SevenNet-l3i5 (machine-learned potential) gives a N-on-O substitution (next to 3 Mg and 2 Zn) in ZnMgO<sub>2</sub> (space group P-6m2) (1 in 16) a substitution energy of 4.87 eV.
PET-MAD-S 1.6 (machine-learned potential) gives P substituting for Se (site 2 of 5) in Na2Ge2Se5 (space group Cmcm) (1 in 20) a substitution energy of 2.39 eV.
SevenNet-l3i5 (machine-learned potential) gives a Ga-on-Li substitution in rock-salt LiH (1 in 27) a substitution energy of 1.93 eV.
DFT (PBEsol) predicts that a Pb-on-Ti substitution (site 2 of 2) in Ti<sub>4</sub>ZrN<sub>5</sub> (space group C2/m) (1 in 12) has a substitution energy of 8.54 eV.
DFT-LDA predicts that a N-on-O substitution (next to 4 Mg and 2 Zn) in ZnCrMg<sub>6</sub>O<sub>8</sub> (space group P4/mmm) (1 in 16) (remark: doubtful: it includes the strain energy of another functional's geometry) has a substitution energy of 2.52 eV.
DFT (PBEsol) predicts that Zn substituting for Ag in AgInS2 (space group Fdd2) (under -1% of biaxial strain in the (110) plane, 1 in 8) has a substitution energy of -0.29 eV.
DFT (PBEsol) gives Nb substituting for Mo in Na2MoO4 (space group Fd-3m) (1 in 8) a substitution energy of 1.06 eV.
SevenNet-0+D3(BJ) (machine-learned potential) predicts that a Sb-on-Sn substitution (site 4 of 4) in Sn<sub>2</sub>S<sub>3</sub>Se (space group P3m1) (1 in 12) has a substitution energy of 0.81 eV.
SevenNet-l3i5 (machine-learned potential) gives a Cu-on-Ru substitution in C15 Ru<sub>2</sub>La (space group Fd-3m) (1 in 16) a substitution energy of -0.30 eV.
r2SCAN meta-GGA predicts that a C-on-P substitution in In<sub>3</sub>P<sub>2</sub>As (space group P-3m1) (1 in 8) has a substitution energy of 3.49 eV.
DFT (PBEsol) predicts that Li substituting for Zn (site 2 of 5) in MgZn5S3Te3 (space group Pm) (1 in 10) has a substitution energy of -0.28 eV.
DFT (PBE) predicts that a Zn-on-Li substitution in TcLiAgCl<sub>6</sub> (space group R3) (1 in 4) (remark: doubtful: it includes the strain energy of another functional's geometry) has a substitution energy of 1.25 eV.
DFT-LDA gives a Sb-on-Zn substitution in ZnHgS<sub>2</sub> (space group R3m) (1 in 7) (remark: doubtful: it includes the strain energy of another functional's geometry) a substitution energy of 2.79 eV.
rSCAN predicts that a Si-on-B substitution in Al<sub>2</sub>GaBP<sub>4</sub> (space group Pmm2) (1 in 4) (remark: doubtful: it includes the strain energy of another functional's geometry) has a substitution energy of -0.42 eV.
r2SCAN meta-GGA gives a Ge-on-B substitution in calcite-type GaBO<sub>3</sub> (space group R-3c) (1 in 8) a substitution energy of 5.72 eV.
r2SCAN meta-GGA gives a Mo-on-Cr substitution in cubic Laves phase Cr<sub>2</sub>Nb (1 in 16) a substitution energy of 0.08 eV.